First-principles data

Compound	Symmetry	Case	Theory	Result
HK3OS4W	Pmn2_1, No. 31	substitutional niobium impurity at the tungsten site, 1 in 4	r2SCAN	length of lattice vector a 9.627 Å; length of lattice vector b 6.423 Å; lattice constant c 8.139 Å; average distance from the dopant site to its nearest neighbor 1.771 Å; relative change in mean atomic volume 0.306 %
BaRh2Sn	P6_3/mmc, No. 194	-	r2SCAN	length of lattice vector a 4.569 Å; lattice constant c 11.20 Å; theoretical density 7.576 g cm⁻³; mean NN distance 2.791 Å; min. internuclear distance 2.664 Å
Zr5Ir3	P63/mcm	Ti substituting for Zr (8-fold site), 1 in 20	r2SCAN	length of lattice vector a 8.029 Å; lattice constant c 5.479 Å; doped-site bond distance d_avg, averaged over the 8 nearest neighbours 2.744 Å; relative change in mean atomic volume -0.961 %
As5Ga4In2Sb	Pm, No. 6	substitutional iron impurity at the gallium site (site 1 of 4), 1 in 8	r2SCAN	length of lattice vector a 7.285 Å; length of lattice vector b 4.110 Å; lattice constant c 10.19 Å; doped-site bond distance d_avg, averaged over the 4 nearest neighbours 2.494 Å; relative change in mean atomic volume -0.750 %
BrHIY	P-6m2, No. 187	substitutional hafnium impurity at the yttrium site (site 2 of 2), 1 in 8	r2SCAN+D3(BJ)	length of lattice vector a 3.866 Å; lattice constant c 14.81 Å; doped-site bond distance d_avg, averaged over the 3 nearest neighbours 2.023 Å; relative change in mean atomic volume -1.631 %
CuBC4N4 (copper(I) tetracyanoborate)	P-43m, No. 215	substitutional hafnium impurity at the copper site, 1 in 4	r2SCAN	length of lattice vector a 5.434 Å; doped-site bond distance d_avg, averaged over the 4 nearest neighbours 2.065 Å; relative change in mean atomic volume 2.752 %
Sr2AuN	R-3m	-	r2SCAN	length of lattice vector a 3.878 Å; lattice constant c 22.32 Å; theoretical density 6.619 g cm⁻³; mean NN distance 2.777 Å; min. internuclear distance 2.616 Å
ClCs2GaH4	P4/mmm, No. 123	-	HSE06	length of lattice vector a 6.599 Å; lattice constant c 5.043 Å; theoretical density 2.835 g cm⁻³; mean NN distance 2.220 Å; average distance between Cl and its 2 nearest neighbours 2.522 Å